compound & space group & system & theory & remark & result \\
\hline
BaRhCu2 & - & (11-20) film, about 8 Å thick (on the ordered crystal's own axes), with Ni for the outermost Cu & DFT-PBEsol & - & magnetization M 0.04 μB per atom \\
Pt3S4SeTe & - & substitutional P on the S site (P_{S}) (site 1 of 2) in a sheet, 1 in 16 & r²SCAN+SOC & doubtful & work function 5.10 eV \\
hexagonal Mo3S6Se2Ta & P-6m2, no. 187 & substitutional Cl on the S site (Cl_{S}) (site 3 of 3), 1 in 18 & HSE06+D3(BJ) & doubtful: it includes the strain energy of another functional's geometry & substitution energy 1.29 eV \\
rhombohedral BaBiO3 & - & substitutional Zn on the Bi site (Zn_{Bi}) (site 2 of 2), 1 in 6 & DFT (r2SCAN) & - & a-axis length 6.057 Å; c-axis length 14.84 Å; mean dopant-site bond length (CN = 6) 2.134 Å; atomic volume change ΔΩ/Ω0 -5.195 % \\
tetragonal intermetallic Pt5Al & P4/mmm, no. 123 & (110)-oriented surface, 3.9 Å film & r²SCAN+SOC & - & near-Fermi-level density of states (DOS, window half-width ≈ 0.2 eV) 1.019 states/eV per atom \\
hexagonal intermetallic LaPtPdIn & P-6m2, no. 187 & substitutional Ni on the Pt site (Ni_{Pt}), 1 in 8 & DFT (r2SCAN) & - & substitution energy 1.48 eV \\
tetragonal ordered SrMg0.8Zn0.2 & P4/mmm, no. 123 & (101)-oriented surface, 11.9 Å film & hybrid DFT (HSE06) & - & work function 2.86 eV \\
monoclinic titanium bismuth antimonide Ti2BiSb & P21, no. 4 & - & DFT-PBEsol & - & E_f -0.39 eV/atom \\
Mn2FePdNi2 & P4mm & (110) surface, 7.7 Å film & hybrid DFT (HSE06) & - & magnetization M 2.28 μB per atom \\
trigonal S2Se2TaW & P3m1, no. 156 & - & rev-vdW-DF2 & - & near-Fermi-level density of states (DOS, window half-width ≈ 0.4 eV) 0.372 states/eV per atom \\
Zr4Rh4InGa3 & Imm2 & - & PET-MAD-S 1.6 (machine-learned potential) & - & E_f -0.75 eV/atom \\
VO2 & Cmcm & (110) surface, 14.0 Å film & DFT (r2SCAN) & - & highest spin moment of any atom 1.514 Bohr magnetons \\